α-cristobalite SiO2(101) with 4.9 Si-H per nm², etch step (*O)3SiH + HF(g) + HF(g) → (*O)2SiHF + *OH + HF(g) (HF breaking the Si-O back bond, with a second HF as the proton's relay), 1.63 nm² cell by HSE06-D3(BJ)//r2SCAN+rVV10 with a CCSD(T) cluster correction (remark: not checked against measurements; a better way to the gas may need less) => desorption energy of the gaseous product 0.31 eV